Calculated properties

According to optB86b-vdW, a 5-layer stack of WS2 in AbA BcB AbA BaB AbA stacking (sites lettered from the bottom, anions in capitals) (remark: not checked against measurements) has an avg. ESP at layer 2 atoms minus avg. ESP at layer 1 atoms (bottom-up numbering) of -48.9 mV, an avg. ESP at layer 3 atoms minus avg. ESP at layer 2 atoms (bottom-up numbering) of 56.2 mV, an avg. ESP at layer 4 atoms minus avg. ESP at layer 3 atoms (bottom-up numbering) of -0.3 mV and an avg. ESP at layer 5 atoms minus avg. ESP at layer 4 atoms (bottom-up numbering) of -7.1 mV.
According to r2SCAN+rVV10, a 5-layer stack of BN in Ab Ba Ac Ca Ac stacking (sites lettered from the bottom, anions in capitals) (remark: not checked against measurements) has an avg. ESP at layer 2 atoms minus avg. ESP at layer 1 atoms (bottom-up numbering) of 27.0 mV, an areal density of electrons transferred upward from layer 1 to layer 2 of -0.15 ×10¹² cm⁻², an avg. ESP at layer 3 atoms minus avg. ESP at layer 2 atoms (bottom-up numbering) of 122.5 mV, an areal density of electrons transferred upward from layer 2 to layer 3 of -3.25 ×10¹² cm⁻², an avg. ESP at layer 4 atoms minus avg. ESP at layer 3 atoms (bottom-up numbering) of 1.9 mV and an areal density of electrons transferred upward from layer 3 to layer 4 of 0.01 ×10¹² cm⁻².
According to r2SCAN+rVV10, a 5-layer stack of InSe in AbbA CaaC AbbA CaaC AbbA stacking (sites lettered from the bottom, anions in capitals) (remark: not checked against measurements) has an avg. ESP at layer 2 atoms minus avg. ESP at layer 1 atoms (bottom-up numbering) of 16.3 mV, an areal density of electrons transferred upward from layer 1 to layer 2 of -0.45 ×10¹² cm⁻², an avg. ESP at layer 3 atoms minus avg. ESP at layer 2 atoms (bottom-up numbering) of -1.6 mV, an areal density of electrons transferred upward from layer 2 to layer 3 of 0.34 ×10¹² cm⁻², an avg. ESP at layer 4 atoms minus avg. ESP at layer 3 atoms (bottom-up numbering) of 1.6 mV and an areal density of electrons transferred upward from layer 3 to layer 4 of -0.34 ×10¹² cm⁻².
According to optB86b-vdW, a 5-layer stack of MoS2 in AbA CaC BcB AbA BaB stacking (sites lettered from the bottom, anions in capitals) (remark: not checked against measurements) has an avg. ESP at layer 2 atoms minus avg. ESP at layer 1 atoms (bottom-up numbering) of 66.6 mV, an avg. ESP at layer 3 atoms minus avg. ESP at layer 2 atoms (bottom-up numbering) of 59.4 mV, an avg. ESP at layer 4 atoms minus avg. ESP at layer 3 atoms (bottom-up numbering) of 57.8 mV and an avg. ESP at layer 5 atoms minus avg. ESP at layer 4 atoms (bottom-up numbering) of -7.9 mV.
At the rev-vdW-DF2 with spin-orbit coupling level, a 4-layer stack of MoSe2 in AbA BcB CbC BcB stacking (sites lettered from the bottom, anions in capitals) (remark: not checked against measurements) shows an avg. ESP at layer 2 atoms minus avg. ESP at layer 1 atoms (bottom-up numbering) of -43.0 mV, an avg. ESP at layer 3 atoms minus avg. ESP at layer 2 atoms (bottom-up numbering) of -1.9 mV and an avg. ESP at layer 4 atoms minus avg. ESP at layer 3 atoms (bottom-up numbering) of -9.5 mV.
According to rev-vdW-DF2 with spin-orbit coupling, the AbA–BcB–AbA–BaB stacking configuration of 4-layer WSe2 (sites lettered from the bottom, anions in capitals) (remark: not checked against measurements) has an avg. ESP at layer 2 atoms minus avg. ESP at layer 1 atoms (bottom-up numbering) of -40.3 mV, an avg. ESP at layer 3 atoms minus avg. ESP at layer 2 atoms (bottom-up numbering) of 49.6 mV and an avg. ESP at layer 4 atoms minus avg. ESP at layer 3 atoms (bottom-up numbering) of -8.8 mV.
At the optB86b-vdW level, a 4-layer stack of H-MoTe2 in AbA CaC BcB CbC stacking (sites lettered from the bottom, anions in capitals) (remark: not checked against measurements) shows an avg. ESP at layer 2 atoms minus avg. ESP at layer 1 atoms (bottom-up numbering) of 63.6 mV, an avg. ESP at layer 3 atoms minus avg. ESP at layer 2 atoms (bottom-up numbering) of 55.5 mV and an avg. ESP at layer 4 atoms minus avg. ESP at layer 3 atoms (bottom-up numbering) of -7.2 mV.
According to r2SCAN+rVV10, a 4-layer stack of WSi2N4 in AbBcBbA BcCaCcB AbBcBbA BcCaCcB stacking (sites lettered from the bottom, anions in capitals) (remark: not checked against measurements) has an avg. ESP at layer 2 atoms minus avg. ESP at layer 1 atoms (bottom-up numbering) of 131.8 mV, an areal density of electrons transferred upward from layer 1 to layer 2 of -2.68 ×10¹² cm⁻², an avg. ESP at layer 3 atoms minus avg. ESP at layer 2 atoms (bottom-up numbering) of -127.5 mV, an areal density of electrons transferred upward from layer 2 to layer 3 of 2.71 ×10¹² cm⁻², an avg. ESP at layer 4 atoms minus avg. ESP at layer 3 atoms (bottom-up numbering) of 124.3 mV and an areal density of electrons transferred upward from layer 3 to layer 4 of -2.68 ×10¹² cm⁻².